{"compound": "bare RuAl(110)", "system": "ordered monolayer of the carboxylic acid C11H5F17O2 (R-COOH → RCOO* + ½ H2, R = 1H,1H,2H,2H-perfluorodecyl), 2.28 molecules per nm², 2 per cell", "method": "BEEF-vdW on rev-vdW-DF2 geometries", "remark": "not checked against measurements; r2SCAN+rVV10's magnetism here may be an artefact", "average reaction energy per adsorbate (uncoated surface and gas as reference, negative = favourable) [eV]": -1.82, "work function of the bare surface [eV]": 4.92}
{"compound": "bare α-Al2O3(1-102)", "system": "ordered monolayer of the alcohol C10H5F17O (R-OH → RO* + H*, R = 1H,1H,2H,2H-perfluorodecyl, H* on a surface anion), 3.08 molecules per nm², 3 per cell", "method": "rev-vdW-DF2", "remark": "not checked against measurements", "average reaction energy per adsorbate (uncoated surface and gas as reference, negative = favourable) [eV]": -2.40, "reaction energy per unit area relative to the uncoated surface and gas-phase molecules (negative = favorable) [eV/nm²]": -7.4}
{"compound": "pristine ZrN(100)", "system": "ordered monolayer of the amine C8H19N (R-NH2 → RNH2*, R = octyl), areal density 3.82 nm⁻², 2-molecule supercell", "method": "rev-vdW-DF2", "remark": "not checked against measurements", "average reaction energy per adsorbate (uncoated surface and gas as reference, negative = favourable) [eV]": -1.56, "reaction energy per unit area relative to the uncoated surface and gas-phase molecules (negative = favorable) [eV/nm²]": -6.0, "work function of the bare surface [eV]": 2.73}
{"compound": "bare CoSi2(111), ending in a Si-Co-Si trilayer", "system": "ordered monolayer of the thiol C4H10S (R-SH → RS* + ½ H2, R = butyl), areal density 5.47 nm⁻², 2-molecule supercell", "method": "optB88-vdW on rev-vdW-DF2 geometries", "remark": "not checked against measurements", "average reaction energy per adsorbate (uncoated surface and gas as reference, negative = favourable) [eV]": -1.19}
{"compound": "4H-SiC(0001), with one OH on each top Si atom", "system": "ordered monolayer of the silanetriol C6H7F9O3Si (O-H* + R-Si(OH)3 → O-Si(OH)2R* + H2O, R = 1H,1H,2H,2H-perfluorohexyl), 2.44 molecules per nm², 1 per cell", "method": "BEEF-vdW on rev-vdW-DF2 geometries", "remark": "not checked against measurements; on the hexagonally stacked one of this polytype's two terraces; the silanes aren't cross-linked", "average reaction energy per adsorbate (uncoated surface and gas as reference, negative = favourable) [eV]": -0.68}
{"compound": "pristine (110) surface of rutile SnO₂", "system": "ordered monolayer of the carboxylic acid C12H22O2 (R-COOH → RCOO* + H*, R = undec-10-enyl, H* on a surface anion), areal density 2.33 nm⁻², 1-molecule supercell", "method": "optB88-vdW on rev-vdW-DF2 geometries", "remark": "not checked against measurements; sensitive to the slab's thickness", "average reaction energy per adsorbate (uncoated surface and gas as reference, negative = favourable) [eV]": -3.70}
{"compound": "pristine (111) facet of Al", "system": "ordered monolayer of the phosphonic acid C11H25O3P (R-PO(OH)2 → RPO3H* + ½ H2, R = undecyl), areal density 4.84 nm⁻², 1-molecule supercell", "method": "BEEF-vdW on rev-vdW-DF2 geometries", "remark": "not checked against measurements; a thicker slab binds a little more weakly", "average reaction energy per adsorbate (uncoated surface and gas as reference, negative = favourable) [eV]": -2.67}
{"compound": "pristine (111) facet of Pt", "system": "ordered monolayer of the phosphonic acid C11H26NO3P (R-PO(OH)2 → RPO3H* + ½ H2, R = 11-aminoundecyl), areal density 3.75 nm⁻², 1-molecule supercell", "method": "BEEF-vdW on rev-vdW-DF2 geometries", "remark": "not checked against measurements", "average reaction energy per adsorbate (uncoated surface and gas as reference, negative = favourable) [eV]": -1.07, "work function of the bare surface [eV]": 5.92}
{"compound": "bare Ga₂O₃(010) in its β phase", "system": "ordered monolayer of the sulfonic acid C6H6O3S (R-SO3H → RSO3* + H*, R = phenyl, H* on a surface anion), areal density 1.46 nm⁻², 1-molecule supercell", "method": "rev-vdW-DF2", "remark": "not checked against measurements; the uncoated surface has a lower, rebuilt form", "average reaction energy per adsorbate (uncoated surface and gas as reference, negative = favourable) [eV]": -3.68, "reaction energy per unit area relative to the uncoated surface and gas-phase molecules (negative = favorable) [eV/nm²]": -5.4}
{"compound": "pristine (110) facet of Ta", "system": "ordered monolayer of the phosphonic acid C18H39O3P (R-PO(OH)2 → RPO3* + H2, R = octadecyl), areal density 3.72 nm⁻², 2-molecule supercell", "method": "r2SCAN+rVV10 on rev-vdW-DF2 geometries", "remark": "not checked against measurements", "average reaction energy per adsorbate (uncoated surface and gas as reference, negative = favourable) [eV]": -5.97, "work function of the bare surface [eV]": 5.01}
{"compound": "pristine (110) facet of Cu", "system": "ordered monolayer of the thiol C12H26S (R-SH → RS* + ½ H2, R = dodecyl), areal density 5.58 nm⁻², 1-molecule supercell", "method": "r2SCAN+rVV10 on rev-vdW-DF2 geometries", "remark": "not checked against measurements; without the metal adatoms that real thiolates bind; a thicker slab binds a little more weakly", "average reaction energy per adsorbate (uncoated surface and gas as reference, negative = favourable) [eV]": -2.65}
{"compound": "pristine (111) facet of Ir", "system": "ordered monolayer of the alcohol C12H26O (R-OH → RO* + ½ H2, R = dodecyl), areal density 5.24 nm⁻², 1-molecule supercell", "method": "rev-vdW-DF2", "remark": "not checked against measurements; a thicker slab probably binds a little more strongly", "average reaction energy per adsorbate (uncoated surface and gas as reference, negative = favourable) [eV]": -0.88, "reaction energy per unit area relative to the uncoated surface and gas-phase molecules (negative = favorable) [eV/nm²]": -4.6}
{"compound": "hydroxylated wurtzite ZnO(0001), with 5.6 bridging OH per nm²", "system": "ordered monolayer of the silanetriol C4H12O3Si (O-H* + R-Si(OH)3 → O-Si(OH)2R* + H2O, R = butyl), 3.7 molecules per nm², 2 per cell", "method": "rev-vdW-DF2", "remark": "not checked against measurements; the polar slab has an unscreened field; the silanes aren't cross-linked; protons moved, so the layer isn't quite the equation's product; includes a rearrangement of the surface", "average reaction energy per adsorbate (uncoated surface and gas as reference, negative = favourable) [eV]": -1.79, "reaction energy per unit area relative to the uncoated surface and gas-phase molecules (negative = favorable) [eV/nm²]": -6.6}
{"compound": "bare Rh(111)", "system": "ordered monolayer of the phosphonic acid C8H19O3P (R-PO(OH)2 → RPO3H* + ½ H2, R = octyl), 4.02 molecules per nm², 1 per cell", "method": "optB88-vdW on rev-vdW-DF2 geometries", "remark": "not checked against measurements", "average reaction energy per adsorbate (uncoated surface and gas as reference, negative = favourable) [eV]": -2.47}
{"compound": "pristine (0001) facet of Co", "system": "ordered monolayer of the phosphonic acid C11H26NO3P (R-PO(OH)2 → RPO3H* + ½ H2, R = 11-aminoundecyl), areal density 3.81 nm⁻², 1-molecule supercell", "method": "rev-vdW-DF2", "remark": "not checked against measurements", "average reaction energy per adsorbate (uncoated surface and gas as reference, negative = favourable) [eV]": -2.55, "reaction energy per unit area relative to the uncoated surface and gas-phase molecules (negative = favorable) [eV/nm²]": -9.7, "work function of the bare surface [eV]": 5.22}
{"compound": "pristine (110) surface of rutile TiO₂", "system": "ordered monolayer of the phosphonic acid C11H25O3P (R-PO(OH)2 → RPO3H* + H*, R = undecyl, H* on a surface anion), areal density 2.61 nm⁻², 1-molecule supercell", "method": "optB88-vdW on rev-vdW-DF2 geometries", "remark": "not checked against measurements; sensitive to the slab's thickness", "average reaction energy per adsorbate (uncoated surface and gas as reference, negative = favourable) [eV]": -3.89}
{"compound": "bare Ru(0001)", "system": "ordered monolayer of the phosphonic acid C10H6F17O3P (R-PO(OH)2 → RPO3H* + ½ H2, R = 1H,1H,2H,2H-perfluorodecyl), 2.65 molecules per nm², 1 per cell", "method": "BEEF-vdW on rev-vdW-DF2 geometries", "remark": "not checked against measurements", "average reaction energy per adsorbate (uncoated surface and gas as reference, negative = favourable) [eV]": -2.16, "work function of the bare surface [eV]": 5.24}
{"compound": "pristine NiAl(110)", "system": "ordered monolayer of the phosphonic acid C6H2F5O3P (R-PO(OH)2 → RPO3H* + ½ H2, R = pentafluorophenyl), areal density 4.33 nm⁻², 2-molecule supercell", "method": "r2SCAN+rVV10 on rev-vdW-DF2 geometries", "remark": "not checked against measurements", "average reaction energy per adsorbate (uncoated surface and gas as reference, negative = favourable) [eV]": -2.60, "work function of the bare surface [eV]": 4.86}
{"compound": "bare rutile GeO2(110)", "system": "ordered monolayer of the alcohol C10H5F17O (R-OH → RO* + H*, R = 1H,1H,2H,2H-perfluorodecyl, H* on a surface anion), 3.74 molecules per nm², 2 per cell", "method": "BEEF-vdW on rev-vdW-DF2 geometries", "remark": "not checked against measurements; sensitive to the slab's thickness; protons moved, so the layer isn't quite the equation's product", "average reaction energy per adsorbate (uncoated surface and gas as reference, negative = favourable) [eV]": -1.87}
{"compound": "bare Pd(111)", "system": "ordered monolayer of the thiol C12H26S (R-SH → RS* + ½ H2, R = dodecyl), 4.36 molecules per nm², 2 per cell", "method": "r2SCAN+rVV10 on rev-vdW-DF2 geometries", "remark": "not checked against measurements; r2SCAN+rVV10's magnetism here may be an artefact", "average reaction energy per adsorbate (uncoated surface and gas as reference, negative = favourable) [eV]": -2.72, "work function of the bare surface [eV]": 5.34}
{"compound": "pristine RuO₂(110)", "system": "ordered monolayer of the carboxylic acid C9H18O2 (R-COOH → RCOO* + H*, R = octyl, H* on a surface anion), areal density 2.55 nm⁻², 1-molecule supercell", "method": "rev-vdW-DF2", "remark": "not checked against measurements; r2SCAN+rVV10's magnetism here may be an artefact; without spin, though the layer may be magnetic", "average reaction energy per adsorbate (uncoated surface and gas as reference, negative = favourable) [eV]": -3.22, "reaction energy per unit area relative to the uncoated surface and gas-phase molecules (negative = favorable) [eV/nm²]": -8.2}
{"compound": "pristine (110) facet of W", "system": "ordered monolayer of the carboxylic acid C7HF5O2 (R-COOH → RCOO* + ½ H2, R = pentafluorophenyl), areal density 2.83 nm⁻², 1-molecule supercell", "method": "rev-vdW-DF2", "remark": "not checked against measurements; a carboxylate has bent over, and binds through its carbon too", "average reaction energy per adsorbate (uncoated surface and gas as reference, negative = favourable) [eV]": -2.55, "reaction energy per unit area relative to the uncoated surface and gas-phase molecules (negative = favorable) [eV/nm²]": -7.2}
{"compound": "bare TiN(100)", "system": "ordered monolayer of the alcohol C8H18O (R-OH → RO* + ½ H2, R = octyl), 3.2 molecules per nm², 2 per cell", "method": "rev-vdW-DF2", "remark": "not checked against measurements", "average reaction energy per adsorbate (uncoated surface and gas as reference, negative = favourable) [eV]": -1.81, "reaction energy per unit area relative to the uncoated surface and gas-phase molecules (negative = favorable) [eV/nm²]": -5.8, "work function of the bare surface [eV]": 3.19}
{"compound": "pristine MgO(100)", "system": "ordered monolayer of the sulfonic acid C18H38O3S (R-SO3H → RSO3* + H*, R = octadecyl, H* on a surface anion), areal density 4.55 nm⁻², 2-molecule supercell", "method": "r2SCAN+rVV10 on rev-vdW-DF2 geometries", "remark": "not checked against measurements", "average reaction energy per adsorbate (uncoated surface and gas as reference, negative = favourable) [eV]": -3.76}